[HSE06-D3(BJ)//r2SCAN+rVV10] dehydrated a-SiO2 (1.4 free OH nm⁻², strained and exposed Si), reaction MoO2Cl2 → MoO2Cl2* (in which the surface's O-Si bond parts) at a full inhibitor layer of (dimethylamino)trimethylsilane (bound by SiMe3(NMe2) → SiC3H9* + C2H6N*; 0.7 per nm²), 1.45 nm² supercell (remark: not checked against measurements; an unconfirmed saddle; one patch of a glass that a learned potential made; the slab has a lower form): apparent barrier (transition state vs. separated reactants) = -0.13 eV, activation barrier relative to the adsorbed state = 0.89 eV